DFT results

Compound  System  Functional  Remark  Result
amorphous InGaZnO<sub>4</sub> cooled from the melt at 270 K/ps  O atom (bonded to 1 In, 2 Ga and 1 Zn; 2.40 Å from the defect) at an O vacancy (charge +2; the missing O was bonded to 1 Ga and 2 Zn; nearest metals Ga at 2.0 Å, Ga at 3.0 Å, Zn at 3.0 Å, Zn at 3.0 Å and Ga at 3.1 Å)  HSE06 on r2SCAN geometries  such values missed their lab check; a learned potential made the glass; includes a lasting rearrangement of the glass  ¹⁷O NMR quadrupolar coupling parameter C_Q -4.14 MHz
gaseous SiMeCl2  name: dichloro(methyl)silicon  PBE0-D3(BJ)//ωB97X-D3(BJ)  this method's mean absolute error is over its lab check's limit  adiabatic electron affinity EA_ad 2.05 eV
CH<sub>3</sub>C(CH<sub>3</sub>)O* → CH<sub>3</sub>CCH<sub>3</sub>* + O* on C49 TiSi<sub>2</sub>(021) (Si-terminated, a < c < b setting)  -  RPBE//rev-vdW-DF2  the surface itself rearranges  barrier height from the adsorbed reactant to the transition state 0.44 eV
gas-phase dissociative electron attachment e⁻ + MoCpBr → MoBr⁻ + Cp  -  CCSD(T)//ωB97X-D3(BJ)  not checked against measurements  E<sub>th</sub> (thermochemical, 0 K) 2.63 eV